Simulation summary

reaction Ni(dmap)2* + O* → Ni(CH3N(CH3)CH2C(CH3)O)(dmap)* + OH* on Ni(111), dmap: 1-dimethylamino-2-propoxide by harmonic transition-state theory on r2SCAN+rVV10//rev-vdW-DF2 (remark: the same calculation in rev-vdW-DF2 missed its lab check on barriers) → common logarithm of the rate constant of the forward reaction in s⁻¹ per site, at 200 °C and unit coverages 1.3, common logarithm of the rate constant of the forward reaction in s⁻¹ per site, at 300 °C and unit coverages 3.5, common logarithm of the rate constant of the forward reaction in s⁻¹ per site, at 400 °C and unit coverages 5.1, log10(k_rev/s⁻¹) at 300 °C, per site at unit coverages 2.7
Pt2ScSi in Cmcm, r2SCAN structure, axes a < c < b by r2SCAN meta-GGA → ρ₀λ product along a (constant mean free path approximation) 13.2 ×10⁻¹⁶ Ω m², resistivity–mean free path product for transport along b, constant-λ approximation 33.8 ×10⁻¹⁶ Ω m², resistivity–mean free path product for transport along c, constant-λ approximation 34.4 ×10⁻¹⁶ Ω m², resistivity-mean free path product ρλ in the constant-λ approximation (from the orientationally averaged conductivity) 22.3 ×10⁻¹⁶ Ω m²